We ran r²SCAN with HSE06 band edges on a missing selenium atom in Ag2BeGeSe4 in I-4 and found that its emission width at 300 K (electron capture at charge +1) is 0.34 eV.
We ran hybrid DFT (HSE06) on nitrogen replacing oxygen in monoclinic gallium(III) oxide (Wyck. 4i, x/a = 0.5, y/b = 0, z/c = 0.76) and found that its emission width at 300 K (hole capture at charge -1) is 0.66 eV.
When a missing oxygen atom in Ca2Al2Sn2O9 in Pbcn (Wyckoff 8d, x = 0.01, y = 0.23, z = 0.93) is calculated with r²SCAN with HSE06 band edges (remark: further charges may be stable), the emission width at 300 K (hole capture at charge 0) is 0.79 eV.
We ran r²SCAN with HSE06 band edges on interstitial S in monoclinic Ga2S3 in Cc and found that its emission width at 300 K (hole capture at charge -2) is 0.47 eV.
When tantalum replacing yttrium in YAG garnet is calculated with r²SCAN with HSE06 band edges, the emission width at 300 K (hole capture at charge +1) is 0.66 eV.
We ran r²SCAN with HSE06 band edges on zinc replacing indium in InF3 (indium fluoride) in R-3c (remark: further charges may be stable) and found that its emission width at 300 K (electron capture at charge 0) is 0.77 eV.
When selenium replacing arsenic in ZnAs2 (zinc diarsenide) in P43212 (site 8b, x/a = 0.0, y/b = 0.98, z/c = 0.87) is calculated with r²SCAN with HSE06 band edges, the emission width at 300 K (hole capture at charge 0) is 0.19 eV.
We ran hybrid DFT (HSE06) on silicon replacing tin in cassiterite (tin dioxide) and found that its emission width at 300 K (electron capture at charge +1) is 0.71 eV.
We ran r²SCAN with HSE06 band edges on antimony replacing germanium in BeGeN2 in Pna21 (remark: further charges may be stable) and found that its emission width at 300 K (hole capture at charge -1) is 0.72 eV.
We ran hybrid DFT (HSE06) on La on Ca's site in scheelite-type CaMoO4 in I41/a (remark: further charges may be stable) and found that its emission width at 300 K (hole capture at charge 0) is 0.73 eV.
When cobalt replacing scandium in CaSc2O4 (calcium scandate) in Fd-3m is calculated with r²SCAN with HSE06 band edges (remark: further charges may be stable), the emission width at 300 K (electron capture at charge +1) is 0.59 eV.
When aluminum replacing silicon in sinoite (disilicon dinitride oxide) is calculated with hybrid DFT (HSE06) (remark: further charges may be stable), the emission width at 300 K (electron capture at charge 0) is 0.77 eV.